Simulation summary

[HSE06 hybrid DFT] WSeTe (space group Pmmn, No. 59), phosphorus substitutional on selenium (P_Se), 1 in 8 (remark: doubtful: a missing or small moment may come from starting with too little spin, or none): calculated widest gap near the Fermi level = 0.720 eV, net spin moment of the cell = 0.000 μB, largest spin moment on one atom = 0.000 μB
[r2SCAN+D3(BJ)-ATM] Cd4HgZn3Se8 (space group P3m1): calculated widest gap near the Fermi level = 0.671 eV, calculated gap between filled and empty levels = 0.671 eV